| Formula | Space group | System | Theory | Remark | Result |
|---|---|---|---|---|---|
| adsorbate-free (111) surface of CoSi2 with Si/Co/Si as its top three atomic layers | - | C atom (bonded to 2 H, N and C) of intact adsorbed HNEtMe, coverage 0.91 per nm² | PBEsol ΔSCF on r2SCAN+rVV10 geometries | its lab check passed, but had no case like this | core-level C 1s binding energy (from the Fermi level, calibrated to one measured line) 286.05 eV |
| V_O defect in the vicinity of the interface between a-Al2O3 and the (001) surface of SnO | - | 6.1 Å into the amorphous Al2O3 from interface 2, at a site bonded to 3 Al, Fermi level at the VBM of SnO, against O2 molecules | HSE06+D3(BJ) | one site in one model; a lower structure may be missing; not checked against measurements | formation energy (charge +2) 5.01 eV |
| Ta4N3 | I4/mmm | vacancy-ordered rock-salt structure | r2SCAN | - | bulk modulus 324 GPa |
| a-ZnSnO3 | - | one H2 molecule, at one cell's lowest site, centred 2.29 Å from the nearest atom of the undisturbed glass, closest contact H to O 2.16 Å | r2SCAN+rVV10 | not checked against measurements; a learned potential made the glass; for the intact gas, which may also react with the glass; a lower site may be missing | solution energy (from the free gas, negative if bound) 0.36 eV; zero-point correction to the solution energy 0.15 eV |
| second transition state in the aqueous cleavage of the Sn-O bond of Sn(OH)3-OSn(OH)3 (a cluster model of SnO2) by NH2OH (by its O) | - | 3 further explicit waters, etchant at 1 mol/L, a path on which the metal first binds the new group; at this point: Sn-O breaks | B3LYP-D4/C-PCM | - | Sn-O distance (bond to the leaving group) 3.421 Å; magnitude of the imaginary frequency 42 cm-1 |
| Si(100)-(2×1), with one Cl on each dimer atom | - | etch step (*O)2(*SiCl)SiCl + Cl(g) → (*O)2SiCl2 + *SiCl• (Cl• breaking the Si-Si dimer bond; O inserted in two of its back bonds), 1.18 nm² cell | r2SCAN+rVV10 | without the halogen atom's spin-orbit coupling | zero-point correction to the transition-state energy (relative to the separated reactants) -0.01 eV; zero-point correction to the adsorption energy before reaction 0.01 eV |
| non-crystalline In–Ga–Zn oxide with [In]:[Ga]:[Zn] = 5:1:6 | - | O atom (bonded to 3 In and 1 Zn; 3.49 Å from the defect) at interstitial H (charge -1; as a hydroxyl; nearest metals Zn at 2.2 Å, Zn at 2.4 Å, In at 2.5 Å, Zn at 2.7 Å and In at 2.7 Å) | r2SCAN | such values missed their lab check; a learned potential made the glass; it may ionize in a larger cell; metals trap two of the electrons, and in HSE06 such forms are almost never as stable as charge +1 | quadrupole coupling C_Q of ¹⁷O -3.39 MHz; field-gradient asymmetry η 0.12 |
| amorphous In-Zn oxide (In:Zn = 1:1) | - | O atom (bonded to 1 In and 3 Zn; 3.65 Å from the defect) at interstitial H (charge -1; as H on metal; nearest metals Zn at 1.7 Å, Zn at 1.7 Å, Zn at 2.1 Å, In at 3.4 Å and Zn at 3.5 Å) | HSE06 on r2SCAN geometries | such values missed their lab check; a learned potential made the glass; usually not the lowest form at this charge; includes a lasting rearrangement of the glass | quadrupole coupling C_Q of ¹⁷O 1.75 MHz |